{"compound": "non-crystalline SiO₂ carrying 4.1 Si-CH₃ moieties per nm²", "system": "etch step (*O)3Si(CH3) + HF(g) + HF(g) → (*O)2SiF(CH3) + *OH + HF(g) (HF breaking the Si-O back bond, with a second HF as the proton's relay), surface Si with pre-reaction bonds to O of 1.62, 1.64 and 1.67 Å and to C of 1.85 Å, of which the 1.62 Å one breaks, lateral cell area 1.45 nm²", "method": "rev-vdW-DF2//r2SCAN+rVV10", "remark": "not checked against measurements; a better way to the gas may need less; may include the release of crowding strain; one patch of a glass that a learned potential made; one site of one small amorphous model", "desorption energy of the gas-phase product [eV]": 0.36}